| Compound | System | Theory | Remark | ¹⁷⁷Hf isotropic hyperfine parameter a_iso [MHz] | Axial hyperfine constant b of hafnium-177 with A∥ = a + 2b [MHz] |
|---|---|---|---|---|---|
| monoclinic HfO₂ | Cr_Hf, charge +1, spin 1/2, about C1 symmetry, nucleus: Hf with 7 O at 2.05 to 2.28 Å, 3.32 Å from the atom with the most spin | HSE06 | hardly checked against measurements for such a metal; the isotropic part lacks core polarization | 12.9 | 0.85 |